Compound	Space group	Case	Functional	Remark	Result
delafossite ScCuO2	No. 166	-	r2SCAN-L	doubtful	hole mass (harmonic mean over directions) 1.010 m_e
RbVN2	No. 227	-	DFT (PBEsol)	-	computed band gap 0.6 eV
ZrSnS2Se2	No. 156	(0001) plane strained biaxially by -1.2%	HSE06@PBE	-	computed band gap 1.2 eV
MnNiGa2	No. 123	-	DFT (PBEsol)	-	magnetic moment 0.5 μB/atom